Calculated properties

| compound | symmetry | case | method | volume [Å3/atom] |
|---|---|---|---|---|
| Ti6PtAl | Pm-3 | - | r²SCAN+SOC | 16.2 |
| Mg2ScPd3 | P4/mmm | +3% uniaxial strain along [110] | HSE06 | 16.9 |
| Nb2CuC | R-3m | - | PBEsol | 13.6 |
| tetragonal Hf₂Ge | I4/mcm | +4.5% uniaxial strain along [100] | rev-vdW-DF2 | 19.5 |